compound, symmetry, theory, volume [Å³/atom]
K₁₆N₁₅ClO₁₆F₃₂, No. 8, r2SCANh, 15.9
Rh₂TaVO₈, No. 44, r2SCAN+rVV10, 10.6
K₂TaNbO₆, No. 8, DFT-r2SCAN, 12.8
Co₅Pt₆Si, No. 164, DFT-r2SCAN, 13.5
Ca₂₃ZrW₇PoO₄₈, No. 2, r2SCANh, 12.9
LiGdHg₃₀Se₈S₂₄, No. 8, r2SCAN+rVV10, 26.2
Ac₂Al₉, No. 63, DFT-r2SCAN, 21.9
Ta₂NbB₆, No. 164, DFT-r2SCAN, 9.8